DFT results

formula; space group; functional; result
Sc4PtZnGa2 intermetallic; R-3m; r2SCAN; "distance between the nearest scandium and platinum atoms 2.82 angstrom; distance between the nearest scandium and gallium atoms 2.83 angstrom; distance between the nearest scandium and zinc atoms 2.90 angstrom"
ScHfCu4; P4/mmm; r2SCAN; E_form -0.20 eV per atom
lead gallium neptunium oxide PbGaNpO5; C2/c; r2SCAN; magnetic moment 0.25 μB/atom
lithium thallium ruthenium bromide LiTlRuBr6; P312; r2SCAN+rVV10; V/N 29.5 Å³ per atom
platinum oxide PtO; P42/mmc; r2SCAN; "color coordinate L* 64; CIELAB a* (+ red, − green) -1; CIE b* -7; metric chroma C*_ab 7"
YbAs2O6; P-31m; r2SCAN; bandgap calculated with spin–orbit coupling (SOC) 0.00 eV
calcium nickel palladium boride Ca3Ni6PdB2; R-3m; r2SCAN; "3d orbital population per Ni atom (occupied states) 8.9; occupied Ni 3d band center relative to the Fermi level -2.03 eV; 4d orbital population per Pd atom (occupied states) 9.5; occupied Pd 4d band center relative to the Fermi level -3.26 eV; 2p orbital population per B atom (occupied states) 2.8; occupied B 2p band center relative to the Fermi level -4.32 eV"
SrCeInBr6; P-31c; r2SCAN+U; "energy above the convex hull 38 meV/atom; density 3.80 g cm⁻³"